DFT results

Crystal, Method, Remark, Allen–Feldman thermal conductivity κ_AF at 300 K [W/m·K], Thermal diffusivity at 300 K [mm²/s]
amorphous Si85Mg15 oxide, r²SCAN+rVV10, a learned potential made the glass; this method failed its lab check; its conductivities tend to be low, 0.938, 0.541
amorphous Si19.9Hf10.8Al9.2O30.1N30.1, r²SCAN+rVV10, a learned potential made the glass; this method failed its lab check; its conductivities tend to be low, 0.814, 0.375
amorphous Ta-Y-Ti-O (cation ratio Ta:Y:Ti = 64:31:5), r²SCAN+rVV10, a learned potential made the glass; this method failed its lab check; its conductivities tend to be low, 0.720, 0.318
amorphous Si-Al-O (cation ratio Si:Al = 64:36), r²SCAN+rVV10, a learned potential made the glass; this method failed its lab check; its conductivities tend to be low, 0.920, 0.509
amorphous Hf90Ba10 oxide, r²SCAN+rVV10, a learned potential made the glass; this method failed its lab check; its conductivities tend to be low, 0.770, 0.321
amorphous Si84Sr16 oxide, r²SCAN+rVV10, a learned potential made the glass; this method failed its lab check; its conductivities tend to be low, 0.745, 0.426
amorphous Si91Mg9 oxynitride with 60% N, r²SCAN+rVV10, a learned potential made the glass; this method failed its lab check; its conductivities tend to be low, 1.19, 0.586
amorphous Zr55Y45 oxide, r²SCAN+rVV10, a learned potential made the glass; this method failed its lab check; its conductivities tend to be low, 0.975, 0.401
amorphous Si-Al-Zr-O (cation ratio Si:Al:Zr = 53:40:7), r²SCAN+rVV10, a learned potential made the glass; this method failed its lab check; its conductivities tend to be low, 0.927, 0.479
amorphous Si-Y-O (cation ratio Si:Y = 75:25), r²SCAN+rVV10, a learned potential made the glass; this method failed its lab check; its conductivities tend to be low, 0.777, 0.412
"amorphous gallium-germanium-selenium (10 at.% Ga, 25 at.% Ge and 65 at.% Se)", r²SCAN+rVV10, a learned potential made the glass; this method failed its lab check; its conductivities tend to be low, 0.160, 0.121
amorphous Nb-Te-O (cation ratio Nb:Te = 71:29), r²SCAN+rVV10, a learned potential made the glass; this method failed its lab check; its conductivities tend to be low, 0.658, 0.319
amorphous Hf-Lu-Al-O (cation ratio Hf:Lu:Al = 55:34:11), r²SCAN+rVV10, a learned potential made the glass; this method failed its lab check; its conductivities tend to be low, 0.750, 0.309
"amorphous gallium-antimony-tellurium (23 at.% Ga, 7 at.% Sb and 70 at.% Te)", r²SCAN+rVV10, a learned potential made the glass; this method failed its lab check; its conductivities tend to be low, 0.134, 0.114
"amorphous arsenic-antimony-selenium (24 at.% As, 7 at.% Sb and 69 at.% Se)", r²SCAN+rVV10, a learned potential made the glass; this method failed its lab check; its conductivities tend to be low, 0.141, 0.106
amorphous Ge39Ba37Si24 oxide, r²SCAN+rVV10, a learned potential made the glass; this method failed its lab check; its conductivities tend to be low, 0.456, 0.244
amorphous Al84Zr16 oxide, r²SCAN+rVV10, a learned potential made the glass; this method failed its lab check; its conductivities tend to be low, 1.34, 0.535
amorphous Si63Al37 oxynitride with 37% N, r²SCAN+rVV10, a learned potential made the glass; this method failed its lab check; its conductivities tend to be low, 1.23, 0.570
amorphous silicon-selenium (33 at.% Si and 67 at.% Se), r²SCAN+rVV10, a learned potential made the glass; this method failed its lab check; its conductivities tend to be low, 0.170, 0.147
amorphous Ti-Zr-Ta-O (cation ratio Ti:Zr:Ta = 50:35:15), r²SCAN+rVV10, a learned potential made the glass; this method failed its lab check; its conductivities tend to be low, 1.02, 0.396
"amorphous germanium-tellurium-selenium (39 at.% Ge, 33 at.% Te and 28 at.% Se)", r²SCAN+rVV10, a learned potential made the glass; this method failed its lab check; its conductivities tend to be low, 0.144, 0.111
amorphous Si33Ge32Te35, r²SCAN+rVV10, a learned potential made the glass; this method failed its lab check; its conductivities tend to be low, 0.177, 0.130
amorphous Sb36Ge24Te26S14, r²SCAN+rVV10, a learned potential made the glass; this method failed its lab check; its conductivities tend to be low, 0.158, 0.121
amorphous Ga9Se82S9, r²SCAN+rVV10, a learned potential made the glass; this method failed its lab check; its conductivities tend to be low, 0.135, 0.102